With GGA-PBE, we obtain for CoAs2P2 [P21/c] a total magnetic moment per atom of 0.00 μ_B/atom.